| compound | case | method | shortest distance from the molecule's Ru to the surface's Co [Å] | shortest distance from the molecule's C to the surface's Co [Å] | height of the precursor's Ru relative to the undisturbed layer's topmost non-H atom [Å] | net QTAIM (Bader) charge of the adsorbed species [e] |
|---|---|---|---|---|---|---|
| pristine Co(0001) | tricarbonyl(trimethylenemethane)ruthenium adsorbed on a full inhibitor layer of (dimethylamino)trimethylsilane (bound by SiMe3(NMe2) → SiC5H14N* + ½ H2; 2.0 per nm²), less one molecule per cell,, 1.47 nm² supercell | r2SCAN+rVV10 | 2.47 | 1.85 | -3.1 | -1.46 |